Calculated properties

## calcium copper arsenide (CaCu2As2) (space group P4/nmm, #129), (100) face, film thickness 8.2 Å
HSEsol results
remark: doubtful: it includes the strain energy of another functional's geometry
surface energy: 0.98 J m⁻²

## intermetallic Pd3In(100) slab (space group Pmmn, #59), film thickness 9.2 Å
mBEEF results
remark: doubtful: it includes the strain energy of another functional's geometry
surface energy: 1.09 J m⁻²

## yttrium iridium boride (YIr2B2) (space group Fddd, #70), (010) face, film thickness 4.6 Å
HSE12 results
remark: doubtful: it includes the strain energy of another functional's geometry
surface energy: 2.11 J m⁻²

## intermetallic CaAl4(100) slab (space group I4/mmm, #139), film thickness 4.3 Å
DFT-r2SCAN results
surface energy: 0.94 J m⁻²

## Nb4GeC2Sb(11-20) slab (space group P-6m2, #187), film thickness 4.9 Å
DFT-r2SCAN results
surface energy: 2.02 J m⁻²

## intermetallic La6Al7(10-11) slab (space group R-3m, #166), film thickness 14.9 Å
r2SCAN+rVV10 results
surface energy: 1.19 J m⁻²

## intermetallic LiNbFeSn(110) slab (space group F-43m, #216), film thickness 8.6 Å
r2SCAN+rVV10 results
remark: doubtful: it includes the strain energy of another functional's geometry
surface energy: 1.69 J m⁻²

## intermetallic La2Ni2Ga(010) slab (space group C2/c, #15), film thickness 8.2 Å
MACE-MPA-0 (machine-learned potential) results
surface energy: 0.99 J m⁻²

## intermetallic Hf4Rh3Zn(100) slab (space group I4/mmm, #139), film thickness 11.6 Å
vdW-DF3-opt2 results
remark: doubtful: it includes the strain energy of another functional's geometry
surface energy: 1.77 J m⁻²

## TiPd4 (space group I4/m), (001) surface, 5.8 Å film
mBEEF results
remark: doubtful: it includes the strain energy of another functional's geometry
surface energy: 1.58 J m⁻²

## intermetallic Pd3Sn(100) slab (space group I4/mmm, #139), film thickness 8.1 Å
r2SCAN+SOC results
remark: doubtful: it includes the strain energy of another functional's geometry
surface energy: 1.40 J m⁻²

## Sc5Ru4Rh (space group P4/mmm), (101) surface, 9.3 Å film
optB86b-vdW results
remark: doubtful: it includes the strain energy of another functional's geometry
surface energy: 2.51 J m⁻²

## intermetallic V7Pt(100) slab (space group I4/mmm, #139), film thickness 6.3 Å
r2SCAN+SOC results
remark: doubtful: it includes the strain energy of another functional's geometry
surface energy: 2.89 J m⁻²

## SnPb2SSe2(010) slab (space group Imm2, #44), film thickness 12.0 Å
DFT-HSE06 results
surface energy: 0.08 J m⁻²

## RuCaAsF(100) slab (space group P4/nmm, #129), film thickness 4.0 Å
DFT-HSE06 results
remark: doubtful: it includes the strain energy of another functional's geometry
surface energy: 1.19 J m⁻²

## intermetallic TaCu5(110) slab (space group P4/mmm, #123), film thickness 7.7 Å
DFT-PBEsol results
surface energy: 2.06 J m⁻²

## ordered AlP0.5As0.5(11-20) slab (space group R-3m, #166), film thickness 3.6 Å
DFT-PBEsol results
surface energy: 0.65 J m⁻²

## ordered Mg0.5Cd0.5Te(100) slab (space group Pmn21, #31), film thickness 11.4 Å
vdW-DF3-opt1 results
remark: doubtful: it includes the strain energy of another functional's geometry
surface energy: 0.37 J m⁻²

## intermetallic LaNi2Ga(11-20) slab (space group R-3m, #166), film thickness 12.4 Å
HSEsol results
remark: doubtful: it includes the strain energy of another functional's geometry
surface energy: 1.47 J m⁻²

## Sc6TeO12(10-11) slab (space group R-3, #148), film thickness 11.8 Å
DFT-r2SCAN results
surface energy: 1.56 J m⁻²

## Sn2Pb3SeTe4(110) slab (space group I4/mmm, #139), film thickness 12.6 Å
optPBE-vdW results
remark: doubtful: it includes the strain energy of another functional's geometry
surface energy: 0.29 J m⁻²

## gold copper tin antimonide (Au2Cu2SnSb) (space group I4mm, #107), (100) face, film thickness 6.2 Å
DFT-PBEsol results
surface energy: 0.90 J m⁻²

## intermetallic LaYRuPd(110) slab (space group F-43m, #216), film thickness 7.4 Å
DFT-HSE06 results
remark: doubtful: it includes the strain energy of another functional's geometry
surface energy: 1.11 J m⁻²

## manganese silicide (MnSi2) (space group I4/mmm, #139), (001) face, film thickness 7.3 Å
DFT-HSE06 results
remark: doubtful: it includes the strain energy of another functional's geometry
surface energy: 1.67 J m⁻²

## Heusler AlNi2Hf(110) slab, film thickness 10.6 Å
CHGNet 0.3.0 (machine-learned potential) results
surface energy: 1.11 J m⁻²

## PuCoC2 (space group Amm2), (010) surface, 4.5 Å film
rVV10 results
surface energy: 2.25 J m⁻²

## HgSe (space group Pmmn), (100) surface, 10.8 Å film
Stillinger-Weber (force field) results
surface energy: 0.43 J m⁻²

## AlBa2SiP(010) slab (space group P21/m, #11), film thickness 17.3 Å
DFT (LDA) results
remark: doubtful: it includes the strain energy of another functional's geometry
surface energy: 0.79 J m⁻²

## strontium palladium nickel arsenide (Sr2PdNiAs4) (space group Amm2, #38), (110) face, film thickness 7.8 Å
DFT-HSE06 results
remark: doubtful: it includes the strain energy of another functional's geometry
surface energy: 0.70 J m⁻²

## BaNiO3 (space group P63mc), (11-20) surface, 5.6 Å film
DFT-r2SCAN results
remark: doubtful
surface energy: 0.97 J m⁻²

## Sc6NiZn5 (space group Cmmm), (010) surface, 20.8 Å film
DFT (LDA) results
remark: doubtful: it includes the strain energy of another functional's geometry
surface energy: 1.75 J m⁻²

## CoGa2 (space group Cmcm), (001) surface, 12.1 Å film
PET-OMat-S (machine-learned potential) results
surface energy: 1.22 J m⁻²